Formula  Symmetry  System  Theory  ΔE_f [eV]
Si7C7H9  Cm, #8  neutral Si vacancy, Si-rich  DFT-r2SCAN  0.18